Computed values

gas-phase ligand exchange between TiH2I2 and BH3 to form TiH3I and BH2I was studied in collision-limit rate theory on r²SCAN-D4//ωB97X-D3(BJ) (remark: not checked against measurements; no saddle was found, and the real rate may be far lower; the pair may be trapped as a complex), where its log10 of an upper limit on the rate constant (cm³ molecule⁻¹ s⁻¹) at 100 °C in the high-pressure limit equals -26.8, its log10 of an upper limit on the rate constant (cm³ molecule⁻¹ s⁻¹) at 200 °C in the high-pressure limit equals -22.9, its log10 of an upper limit on the rate constant (cm³ molecule⁻¹ s⁻¹) at 300 °C in the high-pressure limit equals -20.4 and its log10 of an upper limit on the rate constant (cm³ molecule⁻¹ s⁻¹) at 400 °C in the high-pressure limit equals -18.6.

the gas-phase reaction HfHI3 + H2 → HfH2I2 + HI was studied in collision-limit rate theory on PBE0-D3(BJ)//ωB97X-D3(BJ) (remark: the same calculation in ωB97M-V missed its lab check on rates; no saddle was found, and the real rate may be far lower), where its log10 of an upper limit on the rate constant (cm³ molecule⁻¹ s⁻¹) at 100 °C in the high-pressure limit equals -33.9, its log10 of an upper limit on the rate constant (cm³ molecule⁻¹ s⁻¹) at 200 °C in the high-pressure limit equals -28.3, its log10 of an upper limit on the rate constant (cm³ molecule⁻¹ s⁻¹) at 300 °C in the high-pressure limit equals -24.6 and its log10 of an upper limit on the rate constant (cm³ molecule⁻¹ s⁻¹) at 400 °C in the high-pressure limit equals -22.0.

the insertion channel of the gas-phase SiHCl + BBr3 reaction leading to BBr2SiHBrCl was studied in collision theory for hard spheres 5 Å across (remark: not checked against measurements; no saddle was found, and the real rate may be far lower; may be far slower at low pressure), where its log10 of an upper limit on the rate constant (cm³ molecule⁻¹ s⁻¹) at 100 °C in the high-pressure limit equals -9.5, its log10 of an upper limit on the rate constant (cm³ molecule⁻¹ s⁻¹) at 200 °C in the high-pressure limit equals -9.5, its log10 of an upper limit on the rate constant (cm³ molecule⁻¹ s⁻¹) at 300 °C in the high-pressure limit equals -9.4 and its log10 of an upper limit on the rate constant (cm³ molecule⁻¹ s⁻¹) at 400 °C in the high-pressure limit equals -9.4.

Within collision-limit rate theory on PBE0-D3(BJ)//ωB97X-D3(BJ), the reaction CuI + HN(CH3)2 → Cu(N(CH3)2) + HI in the gas phase (remark: the same calculation in ωB97M-V missed its lab check on rates; no saddle was found, and the real rate may be far lower; the pair may be trapped as a complex) is found to have a log10 of an upper limit on the rate constant (cm³ molecule⁻¹ s⁻¹) at 100 °C in the high-pressure limit of -36.6, a log10 of an upper limit on the rate constant (cm³ molecule⁻¹ s⁻¹) at 200 °C in the high-pressure limit of -30.8, a log10 of an upper limit on the rate constant (cm³ molecule⁻¹ s⁻¹) at 300 °C in the high-pressure limit of -27.1 and a log10 of an upper limit on the rate constant (cm³ molecule⁻¹ s⁻¹) at 400 °C in the high-pressure limit of -24.4.

gas-phase ligand exchange between AlF3 and In(CH3)3 to form Al(CH3)F2 and In(CH3)2F was studied in collision-limit rate theory on CCSD(T)//ωB97X-D3(BJ) (remark: not checked against measurements; no saddle was found, and the real rate may be far lower; the pair may be trapped as a complex), where its log10 of an upper limit on the rate constant (cm³ molecule⁻¹ s⁻¹) at 100 °C in the high-pressure limit equals -16.8, its log10 of an upper limit on the rate constant (cm³ molecule⁻¹ s⁻¹) at 200 °C in the high-pressure limit equals -15.2, its log10 of an upper limit on the rate constant (cm³ molecule⁻¹ s⁻¹) at 300 °C in the high-pressure limit equals -14.1 and its log10 of an upper limit on the rate constant (cm³ molecule⁻¹ s⁻¹) at 400 °C in the high-pressure limit equals -13.3.

the gas-phase oxidative addition Rh(EtCp) + HI → RhH(EtCp)I was studied in collision theory for hard spheres 5 Å across (remark: not checked against measurements; no saddle was found, and the real rate may be far lower; needs a change of spin, so may be far slower; may be far slower at low pressure), where its upper limit on log10 of the high-pressure limiting rate coefficient in cm³ molecule⁻¹ s⁻¹ for the singlet channel at 100 °C equals -9.6, its upper limit on log10 of the high-pressure limiting rate coefficient in cm³ molecule⁻¹ s⁻¹ for the singlet channel at 200 °C equals -9.5, its upper limit on log10 of the high-pressure limiting rate coefficient in cm³ molecule⁻¹ s⁻¹ for the singlet channel at 300 °C equals -9.5 and its upper limit on log10 of the high-pressure limiting rate coefficient in cm³ molecule⁻¹ s⁻¹ for the singlet channel at 400 °C equals -9.5.

Within collision-limit rate theory on PBE0-D3(BJ)//ωB97X-D3(BJ), the gas-phase reaction Al(CH3O)F2 + CH3OH → Al(CH3O)2F + HF (remark: the same calculation in ωB97M-V missed its lab check on rates; no saddle was found, and the real rate may be far lower; the pair may be trapped as a complex) is found to have a log10 of an upper limit on the rate constant (cm³ molecule⁻¹ s⁻¹) at 100 °C in the high-pressure limit of -16.4, a log10 of an upper limit on the rate constant (cm³ molecule⁻¹ s⁻¹) at 200 °C in the high-pressure limit of -15.1, a log10 of an upper limit on the rate constant (cm³ molecule⁻¹ s⁻¹) at 300 °C in the high-pressure limit of -14.2 and a log10 of an upper limit on the rate constant (cm³ molecule⁻¹ s⁻¹) at 400 °C in the high-pressure limit of -13.6.

the gas-phase ligand exchange CoCl2 + SiH3N(CH3)2 → Co(N(CH3)2)Cl + SiH3Cl was studied in collision-limit rate theory on CCSD(T)//ωB97X-D3(BJ) (remark: not checked against measurements; no saddle was found, and the real rate may be far lower), where its log10 of an upper limit on the rate constant (cm³ molecule⁻¹ s⁻¹) at 100 °C in the high-pressure limit equals -14.4, its log10 of an upper limit on the rate constant (cm³ molecule⁻¹ s⁻¹) at 200 °C in the high-pressure limit equals -13.2, its log10 of an upper limit on the rate constant (cm³ molecule⁻¹ s⁻¹) at 300 °C in the high-pressure limit equals -12.4 and its log10 of an upper limit on the rate constant (cm³ molecule⁻¹ s⁻¹) at 400 °C in the high-pressure limit equals -11.8.

the gas-phase reaction MoH3Cl2 + H2 → MoH4Cl + HCl was studied in collision-limit rate theory on PW6B95-D3(BJ)//ωB97X-D3(BJ) (remark: the same calculation in ωB97M-V missed its lab check on rates; no saddle was found, and the real rate may be far lower), where its log10 of an upper limit on the rate constant (cm³ molecule⁻¹ s⁻¹) at 100 °C in the high-pressure limit equals -28.8, its log10 of an upper limit on the rate constant (cm³ molecule⁻¹ s⁻¹) at 200 °C in the high-pressure limit equals -24.4, its log10 of an upper limit on the rate constant (cm³ molecule⁻¹ s⁻¹) at 300 °C in the high-pressure limit equals -21.5 and its log10 of an upper limit on the rate constant (cm³ molecule⁻¹ s⁻¹) at 400 °C in the high-pressure limit equals -19.5.

Within collision-limit rate theory on r²SCAN-D4//ωB97X-D3(BJ), the gas-phase protolysis WH3(O)F + H2 → WH4(O) + HF (remark: the same calculation in ωB97M-V missed its lab check on rates; no saddle was found, and the real rate may be far lower) is found to have a log10 of an upper limit on the rate constant (cm³ molecule⁻¹ s⁻¹) at 100 °C in the high-pressure limit of -35.9, a log10 of an upper limit on the rate constant (cm³ molecule⁻¹ s⁻¹) at 200 °C in the high-pressure limit of -30.0, a log10 of an upper limit on the rate constant (cm³ molecule⁻¹ s⁻¹) at 300 °C in the high-pressure limit of -26.1 and a log10 of an upper limit on the rate constant (cm³ molecule⁻¹ s⁻¹) at 400 °C in the high-pressure limit of -23.4.

the gas-phase reaction HfF4 + CH3CH2OH → Hf(CH3CH2O)F3 + HF was studied in collision-limit rate theory on ωB97M-V//ωB97X-D3(BJ) (remark: this method missed its lab check on rates; no saddle was found, and the real rate may be far lower), where its log10 of an upper limit on the rate constant (cm³ molecule⁻¹ s⁻¹) at 100 °C in the high-pressure limit equals -13.2, its log10 of an upper limit on the rate constant (cm³ molecule⁻¹ s⁻¹) at 200 °C in the high-pressure limit equals -12.4, its log10 of an upper limit on the rate constant (cm³ molecule⁻¹ s⁻¹) at 300 °C in the high-pressure limit equals -11.9 and its log10 of an upper limit on the rate constant (cm³ molecule⁻¹ s⁻¹) at 400 °C in the high-pressure limit equals -11.5.

the gas-phase reaction Sc(CH3O)Br2 + CH3OH → Sc(CH3O)2Br + HBr was studied in collision-limit rate theory on PW6B95-D3(BJ)//ωB97X-D3(BJ) (remark: the same calculation in ωB97M-V missed its lab check on rates; no saddle was found, and the real rate may be far lower; the pair may be trapped as a complex), where its log10 of an upper limit on the rate constant (cm³ molecule⁻¹ s⁻¹) at 100 °C in the high-pressure limit equals -14.2, its log10 of an upper limit on the rate constant (cm³ molecule⁻¹ s⁻¹) at 200 °C in the high-pressure limit equals -13.3, its log10 of an upper limit on the rate constant (cm³ molecule⁻¹ s⁻¹) at 300 °C in the high-pressure limit equals -12.7 and its log10 of an upper limit on the rate constant (cm³ molecule⁻¹ s⁻¹) at 400 °C in the high-pressure limit equals -12.3.

gas-phase ligand exchange between VOCl3 and AlI3 to form VOCl2I and AlClI2 was studied in collision-limit rate theory on PBE0-D3(BJ)//ωB97X-D3(BJ) (remark: not checked against measurements; no saddle was found, and the real rate may be far lower), where its log10 of an upper limit on the rate constant (cm³ molecule⁻¹ s⁻¹) at 100 °C in the high-pressure limit equals -9.7, its log10 of an upper limit on the rate constant (cm³ molecule⁻¹ s⁻¹) at 200 °C in the high-pressure limit equals -9.7, its log10 of an upper limit on the rate constant (cm³ molecule⁻¹ s⁻¹) at 300 °C in the high-pressure limit equals -9.6 and its log10 of an upper limit on the rate constant (cm³ molecule⁻¹ s⁻¹) at 400 °C in the high-pressure limit equals -9.6.

Within collision theory for hard spheres 5 Å across, the gas-phase oxidative addition IrCp(CO) + HBr → IrHCpBr(CO) (remark: not checked against measurements; no saddle was found, and the real rate may be far lower; needs a change of spin, so may be far slower; another path, which needs no crossing of spins, may set the rate; may be far slower at low pressure) is found to have an upper limit on log10 of the high-pressure limiting rate coefficient in cm³ molecule⁻¹ s⁻¹ for the singlet channel at 100 °C of -9.6, an upper limit on log10 of the high-pressure limiting rate coefficient in cm³ molecule⁻¹ s⁻¹ for the singlet channel at 200 °C of -9.5, an upper limit on log10 of the high-pressure limiting rate coefficient in cm³ molecule⁻¹ s⁻¹ for the singlet channel at 300 °C of -9.5 and an upper limit on log10 of the high-pressure limiting rate coefficient in cm³ molecule⁻¹ s⁻¹ for the singlet channel at 400 °C of -9.4.

Within collision theory for hard spheres 5 Å across, gas-phase ligand exchange between NiCl2 and Al(C2H5)3 to form Ni(C2H5)Cl and Al(C2H5)2Cl (remark: not checked against measurements; no saddle was found, and the real rate may be far lower; needs a change of spin, so may be far slower; the pair may be trapped as a complex) is found to have a log10 of the upper limit to the high-pressure rate constant (cm³ molecule⁻¹ s⁻¹) for the triplet pathway at 100 °C of -9.5, a log10 of the upper limit to the high-pressure rate constant (cm³ molecule⁻¹ s⁻¹) for the triplet pathway at 200 °C of -9.5, a log10 of the upper limit to the high-pressure rate constant (cm³ molecule⁻¹ s⁻¹) for the triplet pathway at 300 °C of -9.5 and a log10 of the upper limit to the high-pressure rate constant (cm³ molecule⁻¹ s⁻¹) for the triplet pathway at 400 °C of -9.4.

Within collision-limit rate theory on CCSD(T)//ωB97X-D3(BJ), gas-phase ligand exchange between YCl3 and AlH(CH3)2 to form YHCl2 and Al(CH3)2Cl (remark: not checked against measurements; no saddle was found, and the real rate may be far lower; the pair may be trapped as a complex) is found to have a log10 of an upper limit on the rate constant (cm³ molecule⁻¹ s⁻¹) at 100 °C in the high-pressure limit of -17.4, a log10 of an upper limit on the rate constant (cm³ molecule⁻¹ s⁻¹) at 200 °C in the high-pressure limit of -15.5, a log10 of an upper limit on the rate constant (cm³ molecule⁻¹ s⁻¹) at 300 °C in the high-pressure limit of -14.2 and a log10 of an upper limit on the rate constant (cm³ molecule⁻¹ s⁻¹) at 400 °C in the high-pressure limit of -13.3.